First-principles data

* CdMn2SnO6 (R3): LDA calculated VBM–CBM gap 0.00 eV
* ZnCd₂SeTe₂ (Imm2), +2% isotropic strain within the (100) plane: r2SCAN electron effective mass 0.09 m_e